{"formula": "Cu3SiO3", "sg": "P1", "xc": "r²SCAN", "average volume per atom [Å³ per atom]": 12.9}
{"formula": "BiGaZr5", "sg": "Pm", "xc": "r²SCAN", "average volume per atom [Å³ per atom]": 22.5}
{"formula": "WAlO5", "sg": "Pmm2", "xc": "r²SCAN+rVV10", "average volume per atom [Å³ per atom]": 12.0}
{"formula": "Ni2NbTi", "sg": "R3m", "xc": "r²SCAN", "average volume per atom [Å³ per atom]": 13.6}
{"formula": "RuSr3O5", "sg": "Immm", "xc": "r²SCAN", "average volume per atom [Å³ per atom]": 14.7}
{"formula": "Sc2AuBiO6", "sg": "C2/m", "xc": "r²SCAN+rVV10", "average volume per atom [Å³ per atom]": 13.5}
{"formula": "InNbTe3", "sg": "P-1", "xc": "r²SCAN+rVV10", "average volume per atom [Å³ per atom]": 31.1}
{"formula": "Cr2MnTe4", "sg": "Fd-3m", "xc": "r²SCAN+rVV10", "average volume per atom [Å³ per atom]": 26.9}
{"formula": "Ag3Sn6As", "sg": "P3", "xc": "r²SCAN", "average volume per atom [Å³ per atom]": 27.7}
{"formula": "Ti2ZrC", "sg": "P6_3/mmc", "xc": "r²SCAN", "average volume per atom [Å³ per atom]": 15.7}
{"formula": "WRhYO6", "sg": "P2_1", "xc": "r²SCAN", "average volume per atom [Å³ per atom]": 12.3}
{"formula": "MoVTi2Te5", "sg": "P2_1/m", "xc": "r²SCAN+rVV10", "average volume per atom [Å³ per atom]": 24.6}
{"formula": "CoMnHf2", "sg": "Fm-3m", "xc": "r²SCAN", "average volume per atom [Å³ per atom]": 15.5}
{"formula": "Ag2TiSnO6", "sg": "P2/m", "xc": "r²SCAN+rVV10", "average volume per atom [Å³ per atom]": 12.4}
{"formula": "FeGaN2", "sg": "I-42d", "xc": "r²SCAN", "average volume per atom [Å³ per atom]": 11.3}
{"formula": "RuGaO3", "sg": "R32", "xc": "r²SCAN", "average volume per atom [Å³ per atom]": 10.1}